Calculated properties

orthorhombic SrCu2O3 in Cmmm by PBEsol → E_f -1.34 eV atom⁻¹
tetragonal Na4NpO5 in I4/m by HSE06 → computed Eg 4.01 eV
PtAu2AgIn2 in R3m, at 3 GPa by PBEsol → average volume per atom 20.2 Å^3/atom
trigonal Ga5Al3Se5S3 in P3m1, at 4.5 GPa by LDA → hole effective mass (harmonic mean over directions) 0.340 m_e